{"formula": "IrMoRe2Ta4", "sg": "#47", "xc": "DFT-r2SCAN", "volume [Å³/atom]": 16.3}
{"formula": "ScGeBiTe4", "case": "Br atom occupying a Te lattice site (BrTe) (next to 3 Bi) in a sheet, 1 in 16", "xc": "DFT-PBEsol", "remark": "doubtful", "work function [eV]": 5.02}
{"formula": "Mg2HfGeO6", "sg": "R3", "xc": "GW (G₀W₀@r2SCAN)", "theoretical band gap [eV]": 6.61}
{"formula": "NbK2Cl2Br4", "sg": "#12", "xc": "DFT-PBEsol", "density of states within about 0.2 eV of the Fermi level [states/eV per atom]": 1.006}
{"formula": "In3NiCa3Ge2(10-10) surface", "sg": "#189", "case": "12.6 Å film", "xc": "DFT-r2SCAN", "work function [eV]": 3.25}
{"formula": "V4Cr3Ir", "sg": "P4/mmm", "case": "Hf substituting for V, 1 in 16", "xc": "optB86b-vdW", "remark": "doubtful: it includes the strain energy of another functional's geometry", "substitution energy [eV]": 0.75}
{"formula": "CsTlCu2Cl4", "sg": "I222", "xc": "DFT-r2SCAN", "theoretical smallest direct gap [eV]": 3.183}
{"formula": "Ga2ZrMg", "sg": "#123", "case": "Zn atom occupying a Ga lattice site (ZnGa), 1 in 16", "xc": "r2SCAN+SOC", "density of states within about 0.4 eV of the Fermi level [states/eV per atom]": 0.287}
{"formula": "FeRuSr2O6", "sg": "#12", "case": "neutral Sr vacancy defect (VSr), 40-atom cell", "xc": "GAM", "remark": "doubtful: the moment doesn't fit the electron count, so bands are partly filled on this k-mesh", "net spin moment of the cell [μB]": 29.33, "largest spin moment on one atom [μB]": 3.889}
{"formula": "SnCoAc2O6", "sg": "#12", "case": "neutral Co-on-Ac antisite (CoAc), 30-atom cell", "xc": "CAM-B3LYP", "remark": "not the ground state; doubtful", "theoretical widest gap near the Fermi level [eV]": 3.855}
{"formula": "ReMo2SSe5", "sg": "#8", "case": "ultrathin sheet, 1 layer", "xc": "BEEF-vdW", "remark": "doubtful", "work function [eV]": 4.38}
{"formula": "BiPd4BaP2", "sg": "#123", "case": "Sb atom occupying a Bi lattice site (SbBi), 1 in 4", "xc": "PET-OMat-S (machine-learned potential)", "substitution energy [eV]": -0.29}
{"formula": "Sn2AuSb(11-20) surface", "sg": "#160", "case": "6.2 Å film", "xc": "r2SCAN+rVV10", "remark": "doubtful: it includes the strain energy of another functional's geometry", "surface energy [J/m2]": 0.60}
{"formula": "Al3In2P2As3", "sg": "#8", "case": "S atom occupying a P lattice site (SP) (next to 4 Al), 1 in 6", "xc": "LAK", "remark": "doubtful: it includes the strain energy of another functional's geometry", "substitution energy [eV]": 0.75}
{"formula": "Pb3Sn5Ca4Eu2", "sg": "#5", "xc": "DFT-HSE06", "remark": "doubtful: it includes the strain energy of another functional's geometry", "energy of mixing from EuCa2Sn4 and EuCa2Pb4 in the Immm structure [meV/atom]": 9.798}
{"formula": "PtNa2S2(010) surface", "sg": "#71", "case": "9.9 Å film", "xc": "HSEsol", "remark": "doubtful: it includes the strain energy of another functional's geometry", "surface energy [J/m2]": 0.56}
{"formula": "Ni2Co3Ru2(010) surface", "sg": "#8", "case": "8.9 Å film", "xc": "DFT-r2SCAN", "remark": "doubtful", "surface energy [J/m2]": 2.53}
{"formula": "Zn3AuBa2", "sg": "#69", "case": "neutral Au vacancy defect (VAu), 36-atom cell", "xc": "DFT-HSE06", "density of states within about 0.4 eV of the Fermi level [states/eV per atom]": 0.625}
{"formula": "Ga3FeNb2(10-10) surface", "sg": "#194", "case": "8.7 Å film", "xc": "DFT-PBEsol", "density of states within about 0.2 eV of the Fermi level [states/eV per atom]": 0.684}
{"formula": "CrTa3Ti4N6", "sg": "#12", "xc": "DFT-r2SCAN", "mean distance from Cr to its 4 nearest neighbours [Å]": 2.062, "mean distance from Ta to its 4 nearest neighbours [Å]": 2.136}
{"formula": "RuFeAl2", "sg": "Fm-3m", "xc": "PBEsol+DMFT", "largest lasting moment of a d shell in the paramagnet [μB]": 0.945, "largest instantaneous moment of a d shell [μB]": 1.862, "mass enhancement of the quasiparticles": 1.826}
{"formula": "Ni3RuSi8", "sg": "#69", "xc": "rMS-RPBEl", "density of states within about 0.4 eV of the Fermi level [states/eV per atom]": 0.215}
{"formula": "MgB4", "sg": "#62", "xc": "DFT-HSE06", "theoretical widest gap near the Fermi level [eV]": 0.708, "theoretical gap between filled and empty levels [eV]": 0.708}
{"formula": "AlGa4InAs6", "sg": "#143", "xc": "DFT-PBEsol", "volume [Å³/atom]": 23.6}